Computed values

LiBa$_2$N (P4$_2$/nmc, tetragonal), (001) surface plane, terminated by BaN over Ba; r2SCAN+rVV10; shift of the outer N atoms toward the vacuum, relative to the slab midplane: -0.28 Å; shift of the outer Ba atoms toward the vacuum, relative to the slab midplane: -0.11 Å
MgCd3Te4 (P-43m), (210) surface, ending in half a plane of Cd over half a plane of Te, Mg (out of MgCd) and 2 Te, from the bulk band edges; hybrid DFT (HSE06); E$_{vac}$ − E$_{CBM}$: 3.66 eV
monoclinic zirconium oxide (P2$_1$/c, monoclinic), C$_{O}$-Sr$_{Zr}$ pair; DFT (r2SCAN) (remark: C_O–Sr_Zr(+4) is lower with its parts further apart; the host may rearrange around C_O–Sr_Zr(+4); C_O–Sr_Zr(+4) may not be converged; C_O(+6) may not be converged); binding energy of the complex for (C$_{O}$–Sr$_{Zr}$)$^{••••}$ from C$_{O}^{••••••}$ + Sr$_{Zr}$′′ (positive if bound): 2.82 eV
mullite-type LaMn$_2$O$_5$, (110) surface plane, terminated by Mn over 2 O, La and 3 O, from the bulk band edges; r2SCAN+U; E$_{vac}$ − E$_{CBM}$: 3.22 eV
GaAl2P3 (Cc), Si on Ga's site, in the growth that favours it most; r2SCAN with HSE06 band edges; formation energy with the Fermi level at midgap: -0.02 eV
Zr3TiO8 (I-42m), interstitial Ti; hybrid DFT (HSE06) (remark: further charges may be stable); (5+/4+) transition level above the valence band: 0.84 eV; (5+/4+) transition level below the conduction band: 4.29 eV; (4+/3+) transition level above the valence band: 3.21 eV; (4+/3+) transition level below the conduction band: 1.92 eV; (3+/2+) triple donor level above the valence band: 3.50 eV; (3+/2+) triple donor level below the conduction band: 1.63 eV
Na2CrO4·4H2O (P21/c), (011) surface, ending in H over half a plane of O, half a plane of O, H, NaH2 and OH2, from the bulk band edges; hybrid DFT (HSE06); ionization potential: 8.02 eV
CdGaSbS (R3m, rhombohedral), Si$_{Ga}$; hybrid DFT (HSE06); (+/0) donor level above the valence band: 0.90 eV; donor ionization energy (+/0): 0.01 eV
Ca2Cu (Pnma), (101) surface, ending in Ca over Ca and Ca; r2SCAN+rVV10; E$_{vac}$ − E$_F$: 2.76 eV
VO(SeO$_3$)·H$_2$O (P-1, triclinic); r2SCAN+U+rVV10; exfoliation energy: 31.8 meV Å⁻²; exfoliation energy: 68 meV/atom; rigid-layer exfoliation energy: 47.7 meV Å⁻²; single-layer ionisation potential: 5.56 eV
Sr$_2$LaCu$_2$GaO$_7$ (Ima2, orthorhombic), (310) surface plane, terminated by Ga over O; DFT (r2SCAN); E$_{vac}$ − E$_F$: 3.82 eV
In(SeO$_3$)(OH) (P-1, triclinic), H$_{i}$; r2SCAN with HSE06 band edges; (+/0) donor level above the valence band: 3.10 eV; donor ionization energy (+/0): 2.07 eV; acceptor ionization energy (0/−): 3.20 eV; (0/−) acceptor level below the conduction band: 1.97 eV